Computed values

We ran DFT (r2SCAN) on an O atom (bonded to 4 In; 3.54 Å from the defect) at an O vacancy (charge 0; the missing O was bonded to 3 In; nearest metals In at 1.9 Å, In at 2.0 Å, In at 2.3 Å, In at 2.5 Å and In at 3.4 Å) in glassy In2O3 (remark: not checked against measurements; a learned potential made the glass; it may ionize in a larger cell; includes a lasting rearrangement of the glass; with the core hole its sign may differ) and found that its O 1s BE shift (initial state only) vs. mean O BE of the defect-free film is 0.27 eV and its initial-state O 1s core-level shift (CLS) from the same atom's binding energy in the pristine structure is 0.04 eV. We ran LAK on r2SCAN geometries on an In atom (bonded to 6 O; 2.88 Å from the defect) at interstitial H (charge +1; as a hydroxyl; nearest metals Ga at 2.3 Å, In at 2.4 Å, In at 2.6 Å, Ga at 2.7 Å and In at 2.9 Å) in a-InGaO (In:Ga = 1:2) (remark: such values missed their lab check, which had only other elements; a learned potential made the glass) and found that its C_Q (e²qQ/h) of ¹¹⁵In is -101 MHz. We ran DFT (r2SCAN) on an extra Co atom in amorphous ZrSiO4 (charge +3, mean over cells' lowest sites) (remark: a learned potential made the glass) and found that its net Bader charge of Co is 1.65 e and its total spin magnetic moment is 4 μ_B. When SiH3N(CH3)2 adsorbed on a silicon-terminated Mo3Si(110) slab precovered with 7.4 bromine atoms per nm² (lateral cell area: 1.35 nm²) is calculated with r2SCAN+rVV10//rev-vdW-DF2 (remark: the same calculation in rev-vdW-DF2 missed its lab check on clean surfaces), the adsorbate binding energy (negative = attractive) is -0.45 eV.